DFT results

* tetragonal uranium cobalt phosphide UCoP2 in P4/nmm: r²SCAN (remark: doubtful) volume 16.1 Å³/atom
* tetragonal rubidium iridium oxide Rb4IrO4 in I4/m: r²SCAN (remark: not the ground state) volume 20.9 Å³/atom